DFT results

Within PBEsol, Mo self-diffusion along the coincidence interface of Mo(110) with Ti(0001) (surface cell ratio 15:14, misorientation 0.4°, Ti strain ε1 = 1.4%, ε2 = -0.6%) (remark: the same calculation in r2SCAN missed its lab check; an idealized interface; may depend on the cell's width; metastable, as the host can rebuild around the defect; the interface's composition is only metastable; not relaxed in its magnetic state) is found to have an energy barrier for migration of molybdenum self-interstitials parallel to [1̄11] of 6.75 eV and an energy barrier for migration of molybdenum self-interstitials parallel to [11̄2] of 6.46 eV.

Mo self-diffusion along the coincidence interface of Mo(110) with N-terminated WC-type TaN(0001) (near-coincidence 15:14 cell, rotated through 0.4°, TaN layer under 1.4% and -0.7% in-plane strain) was studied in RPBE (remark: the same calculation in r2SCAN missed its lab check; an idealized interface; may depend on the cell's width), where its energy barrier for migration of molybdenum self-interstitials parallel to [1̄11] equals 3.69 eV and its energy barrier for migration of molybdenum self-interstitials parallel to [11̄2] equals 3.69 eV.

Mo self-diffusion along the Σ19 (116)[1-10] symmetric tilt grain boundary in bcc Mo was studied in PBEsol (remark: the same calculation in r2SCAN missed its lab check; may depend on the cell's width), where its energy barrier for migration of molybdenum self-interstitials parallel to [331̄] equals 2.72 eV.